First-principles data

## amorphous SiO2 with 4.1 Si-CH3 per nm², one impact of a neutral 15 eV Ar atom, incident along the normal, on a line that passes 0.98 Å from H 1.2 Å above the top and 1.54 Å from H 1.4 Å above the top, slab at 0 K
r²SCAN molecular dynamics results
remark: not checked against measurements; a longer run might end differently; one trajectory, not a mean; a learned potential made the glass
relaxed depth of the Ar that stays (below the host's highest atom, negative above it): 0.5 Å
distance from the Ar that stays to the nearest H atom (after relaxing): 3.26 Å
number of the slab's bonds left broken (between the atoms that remain, after relaxing): 0.00
number of new bonds in the slab (between the atoms that remain, after relaxing): 0.00